Simulation summary

With DFT (PBEsol), we obtain for AgRb2AsF6 [Fm-3m, No. 225] (in the Rb2NaAsF6 lattice) an ε(0) of 11.2.

With revTPSS, we obtain for CdAg2SiTe4 [I-42m, No. 121] (remark: doubtful: it includes the strain energy of another functional's geometry) an E_f of -0.07 eV/atom.

Calculations on In4GeS3 [I4/mmm, No. 139] (-1% strain applied along the [100] axis) with DFT (PBEsol) yield a computed band-gap energy of 0.00 eV.

With r2SCAN0, we obtain for LuBa2PO6 [Fm-3m, No. 225] (in the Ba2LuSbO6 lattice) a computed band-gap energy of 5.62 eV.

With r2SCAN+D3(BJ)-ATM, we obtain for Zn2BeSe3 [Imm2, No. 44] (in the BeZn2S3 lattice) a computed min. direct gap of 3.000 eV.

With DFT (PBEsol), we obtain for 3R-silver gallate (under +1.5% shear between [11-20] and [0001]) a strain energy Es of 0.138 meV atom⁻¹ and a shear stress of 0.248 GPa.

With DFT (PBEsol), we obtain for GaAl4N3O3 [Pmm2, No. 25] an E_f of -1.93 eV/atom.

Calculations on VGaBa2O6 [Fm-3m, No. 225] with r2SCAN meta-GGA yield an electron effective mass m* of 1.75 m_e.